Al2NbMo3N2 [P3m1, #156] was studied in GGA-PBEsol, where its density of states within about 0.2 eV of the Fermi level equals 0.806 states/eV per atom.
Within AM05, Ag4Sn [R-3m] is found to have a density of states within about 0.2 eV of the Fermi level of 0.270 states/eV per atom.
Sr3Si2SnGe [Imm2, #44] was studied in GGA-PBEsol, where its density of states within about 0.2 eV of the Fermi level equals 0.589 states/eV per atom.
Ga2ZnLiSc4 [P4/mmm, #123] was studied in r²SCAN, where its density of states within about 0.2 eV of the Fermi level equals 0.613 states/eV per atom.